Simulation summary

Crystal & System & Method & Remark & Result \\
\hline
the aqueous conversion of [TeCl4(H2O)2] (octahedral, singlet) to [TeCl4(H2O)] (square pyramidal, singlet) & balanced by liquid water & ωB97M-V/SMD//B3LYP-D4 with 12 explicit outer waters and a learned potential's vibrations & not checked against measurements; unsure by about 10 kJ/mol & standard Gibbs energy change at 25 °C 5.0 kJ mol⁻¹ \\
molybdenum (110) surface, bare before adsorption, with 14.3 × 10¹⁴ H atoms/cm² adsorbed & surface unit cell of 0.84 nm² & r²SCAN+rVV10 & - & average Bader charge on added H atoms coordinated to 3 Mo -0.47 e; average H–Mo bond length of added H bonded to 3 Mo 1.976 Å \\